Calculated properties

r2SCAN+rVV10 predicts that Pnma Cr3C(011) on Cc Cu2SnS3(010) (remark: this method failed a lab check: work of separation) has a work of separation per unit area of 3.08 J m-2.

r2SCAN+rVV10 gives Pt(001) on ScPO4(100) (remark: this method failed a lab check: a work of adhesion's change between two substrates) an interface separation energy of 0.820 J m-2, a W_adh (upper limit 2 × metal surface energy) of 0.821 J m-2 and an equilibrium contact angle of 132 °.

r2SCAN+rVV10 gives the trigonal La2O3(0001)/orthorhombic GeSe(100) interface, fit 2 a work of separation per unit area of 0.493 J m-2, a shortest distance across the interface of 1.94 Å and an interface dipole of -1.04 eV.

r2SCAN with HSE06 band edges predicts that C49-TiSi2 on top of AlP(001) (remark: this method failed a lab check: a barrier's change between two contacts on one III–V crystal; this method failed a lab check: a barrier's change between two nitrides or other such compounds on Si or Ge) has an n-SBH of 0.961 eV and a p-SBH of 1.30 eV.

r2SCAN+rVV10 predicts that the cubic TiC(100)/tetragonal AuI(001) interface has a shortest distance across the interface of 3.30 Å and an interface dipole of 0.154 eV.

r2SCAN+rVV10 gives the cubic BeS(110)/tetragonal XeF2(110) interface a work of separation per unit area of 0.189 J m-2, a shortest distance across the interface of 3.34 Å and an interface dipole of 0.150 eV.

r2SCAN+rVV10 gives the fluorite-type NiSi2(111)/cubic GaAs(110) interface a shortest distance across the interface of 2.35 Å and an interface dipole of 0.112 eV.

Experiment gives the interface of Ge with GaP a valence band offset of 0.8 eV (in size, (110) face, amorphous Ge on GaP(110), photoemission) and a conduction band offset of 0.77 eV (GaP's edge is the higher, (110) face, amorphous Ge on GaP(110), photoemission). r2SCAN+rVV10 with HSE06 band edges gives F-43m GaP(110) on Fd-3m Ge(110), fit 3 a hole barrier from GaP into Ge of -1.12 eV and an electron barrier from Ge into GaP of 0.423 eV.